Ti2HfO6 [P-31m] by r²SCAN -> lowest ω_opt(Γ) (< 0 if imaginary) -38.84 cm⁻¹, average high-frequency dielectric constant 5.753, isotropically averaged refractive index n(λ → ∞) 2.398, optical anisotropy Δn (ne − no) -0.215
SnIrNiTi [I-4m2], constrained to the TiIrRhSn lattice by SevenNet-0 (machine-learned potential) -> lowest ω_opt(Γ) (< 0 if imaginary) 35.14 cm⁻¹
Al4Ga2P3N3 [P3m1] by GGA-PBEsol -> lowest ω_opt(Γ) (< 0 if imaginary) 52.66 cm⁻¹
AgPtTi4 [P4/mmm] by HSE -> lowest ω_opt(Γ) (< 0 if imaginary) 86.53 cm⁻¹
Sn2Ge2Se3Te [Pm], +3% strain applied along the [010] axis by rVV10 -> lowest ω_opt(Γ) (< 0 if imaginary) 21.25 cm⁻¹
ZnBeB [F-43m] by vdW-DF2 -> lowest ω_opt(Γ) (< 0 if imaginary) 276.6 cm⁻¹
ZrTe2S6 [C2/m] by PET-OMat-S+D3(BJ) (machine-learned potential) -> lowest ω_opt(Γ) (< 0 if imaginary) 44.87 cm⁻¹
BiZnZr [I4/mmm] by r²SCAN -> lowest ω_opt(Γ) (< 0 if imaginary) 61.63 cm⁻¹